Computed values

With r2SCAN+rVV10, we obtain for one Ga atom on defect-free freestanding single-layer 1T-TiS2 (adatom at its binding site) (remark: this method missed its lab check) a distance of the atom from the monolayer mid-plane of 3.14 angstrom.
Calculations on the aqueous cleavage of the Si-P bond of SiH2(OH)-PH2 (a cluster model of phosphorus-doped silicon) by F⁻ (3 added explicit waters, c(etchant) = 1 mol/L, along the associative path) with ωB97M-V/SMD//B3LYP-D4 (remark: this method missed its lab check) yield an in vacuo electronic energy contribution to the free energy of activation at 25 °C of -96.3 kJ mol⁻¹, an implicit solvation contribution to the free energy barrier at 25 °C of 77.3 kJ mol⁻¹, a zero-point correction to the Gibbs free energy barrier at 25 °C of 8.4 kJ mol⁻¹, a thermal enthalpy correction to ΔG‡ (excluding ZPE) at 25 °C of -2.2 kJ mol⁻¹ and an entropy term (-TΔS) of the free energy barrier at 25 °C of 54.2 kJ mol⁻¹.
With DFT-r2SCAN, we obtain for a freestanding 0.55 nm thick membrane with (100) surface orientation, made of IrSi (space group Pnma) (6 atomic layers, Si termination top and bottom, bulk-truncated d12(Si–Ir) = 1.00 Å) (remark: not checked against measurements) a per-atom excess energy E_exc vs. bulk (0 K) of 0.871 eV/atom and an energy relative to bulk, normalised to the nominal surface area (T = 0 K) of 2.73 J m⁻².
With DFT (LDA), we obtain for polar orthorhombic (Pca2_1) ZrO2, Al on 6.25% of cation sites, Ge on 3.12% of cation sites, compensating O vacancies on 1.56% of O sites (at zero stress, single quasirandom Zr29Al2GeO63 supercell without domain walls, tensor axes: 1 long axis, 3 along P (P = 0 in fluorite)) (remark: not checked against measurements; the polar phase is strongly distorted) a C44 of 68 GPa, a C55 of 39 GPa and a C66 of 87 GPa.
Calculations on a freestanding (111)-oriented monoclinic ZrO2 (P21/c) thin film with a thickness of 5 cation layers (with 3 adsorbed H2O per face in a 49 Å² surface unit cell) with PBEsol on r2SCAN+rVV10 geometries (remark: not checked against measurements; sensitive to the arrangement of H) yield an absolute difference in E_vac between the top and bottom surfaces of 0.00 eV.
Calculations on an O atom (bonded to 2 In, 1 Ga and 1 Zn; 3.19 Å from the defect) at an O vacancy holding two H (charge 0; as two H on metals; the missing O was bonded to 1 In and 2 Ga; nearest metals Ga at 2.0 Å, Ga at 2.0 Å, In at 2.4 Å, Zn at 2.9 Å and Zn at 3.0 Å) in InGaZnO4 in the amorphous state with DFT-r2SCAN (remark: such values missed their lab check; a learned potential made the glass) yield a NQCC C_Q for ¹⁷O of -1.71 MHz and an EFG asymmetry parameter η of 0.61.
Calculations on V_O–N complex near the a-Al2O3/a-In3GaZn2O8 interface (distance from interface 1 into the amorphous In3GaZn2O8: 2.6 Å) with TASK (remark: one site in one model; one charge is only metastable; the glass itself may hold the carrier; the same calculation in HSE06 missed its lab check) yield a trap energy ET − EV for the +1/0 transition, with respect to the a-In3GaZn2O8 valence band of -0.22 eV.
With B3LYP-D4/C-PCM, we obtain for the first intermediate in the aqueous cleavage of the Ge-O bond of GeF3-OGe(OH)3 (a cluster model of GeO2) by H3PO4 (3 further explicit waters, etchant at 1 mol/L, associative path; at this point: adduct) a Ge(central)–O(leaving) bond length of 1.775 angstrom.
With harmonic transition-state theory on optB88-vdW//rev-vdW-DF2, we obtain for the reaction (CH3)2NNH2* → CH3N(CH3)NH* + H* on N/Ti-terminated TiN(100) (remark: the same calculation in rev-vdW-DF2 missed its lab check on barriers) a log10(kf/s⁻¹) at 200 °C of 6.2, a log10(kf/s⁻¹) at 300 °C of 7.3, a log10(kf/s⁻¹) at 400 °C of 8.0, a log10(k_rev/s⁻¹) at 300 °C, per site at unit coverages of 6.8 and a log10 of the reaction probability per incident gas molecule at 300 °C of -0.4.
With DD-r2SCAN, we obtain for vacancy-assisted diffusion of substitutional Se on Si sites in 4H-SiC (path: the lowest for long-range travel within one plane, charge +1) (remark: a rival form or path lies close; the supercell may bias an open shell's anisotropy; not checked against measurements) a lowest principal component of the activation elastic dipole tensor, transition state minus the orientation average of the ground state (positive if the crystal expands) of 9.0 eV, an intermediate principal component of the activation elastic dipole, saddle point minus orientation-averaged ground state (positive if it expands the crystal) of 10.3 eV and a maximum eigenvalue of the elastic dipole difference P_saddle − ⟨Pgs⟩, with ⟨ ⟩ the average over orientations (positive = expansive) of 26.8 eV.
Calculations on rhombohedral (R3m) InGaZnO4 in which 6.25% of the Ga is replaced by Si ([Si] = 7.7×10²⁰ cm⁻³) (crystal with separate Ga and Zn layers, neutral dopants in a periodic supercell, undoped r2SCAN lattice parameters, without SOC) with TASK on r2SCAN geometries (remark: not checked against measurements) yield an impurity scattering potential for electrons (rms matrix element times cell volume) at q = 0.60 Å⁻¹ and 1.09 eV from the conduction band edge of 8 eV Å³.
With r2SCAN-D4//ωB97X-D3(BJ), we obtain for the gas-phase electron-impact dissociative ionization CrOBr3 + e⁻ → O⁺ + CrBr3 + 2e⁻ (remark: not checked against measurements) a 0 K thermochemical threshold energy of 18.43 eV.
With rev-vdW-DF2//r2SCAN+rVV10, we obtain for the removal of one surface atom as Pt(g) on I/Pt(111) with 3.7 I atoms nm⁻² adsorbed on the originally clean surface (0.80 nm² supercell) (remark: not checked against measurements; an upper bound) a removal energy at the easiest site found, with any ligands taken from the surface of 6.55 eV.
Calculations on the first intermediate in the aqueous cleavage of the Si-Si bond of Si(OH)3-SiH3 (a cluster model of silicon) by water (helped by NH3) (3 further explicit waters, etchant at 1 mol/L, associative path; at this point: adduct) with B3LYP-D4/C-PCM yield a Si–Si distance to the leaving group of 2.367 angstrom.
Calculations on H loss from AlH(N(CH3)2)* to form Al(N(CH3)2)* + H* on IrAl(110) (Al/Ir-terminated) with r2SCAN+rVV10//rev-vdW-DF2 (remark: the same calculation in rev-vdW-DF2 missed its lab check; a bond is so stretched that an adsorbate may be little more than its pieces) yield an intrinsic activation energy of the surface step, from the adsorbed reactant of 0.17 eV.
With CCSD(T)//ωB97X-D3(BJ), we obtain for the gas-phase dissociation La(vinyl)Cl2 → LaCl2 + C2H3 (remark: not checked against measurements) a 0 K bond dissociation energy of 3.45 eV.